[DFT (PBE)] BeAl2C2 (space group R-3m): volume = 10.2 Å³/atom
[DFT (PBE)] Ca3Tm (space group P63/mmc) (remark: 4f moments left out): magnetic moment = 0.00 μB/atom
[DFT (r2SCAN)] KRh4As3 (space group P4/mmm): formation energy = -0.59 eV/atom
[DFT (r2SCAN)] LaY2Ge6 (space group Immm): formation energy = -0.67 eV/atom